First-principles data

With PBEsol, we obtain for single-layer NbOI2 with the NbOI2 structure (at -1% biaxial strain, in a form with no polar shift, on the polar form's lattice) (remark: not checked against measurements; it has no polar well) a relative energy (polar phase set to zero) of 0.0 meV per 8-atom cell. With r2SCAN molecular dynamics, we obtain for the recoil ejection of In from the surface of bare (110)-oriented InP surface (kick 25° from the outward normal at a random open azimuth to the In atom, which has 3 In-P bonds to the surface and lies 0.64 Å below the highest atom, 1.47 nm² cell at 0 K, one trajectory after a recoil of 6.631 eV) a maximum restoring force F_max on In of 2.35 eV/Å, an upward shift of the indium atom where the force is largest of 1.05 Å, a polar ejection angle θ as the In clears the surface of 41 deg, a parallel kinetic energy E∥ of In on clearing the surface of 0.40 eV, a kinetic energy in the slab upon escape of the indium atom of 0.66 eV and a greatest atomic displacement in the substrate at the instant the recoiling In escapes of 1.45 Å.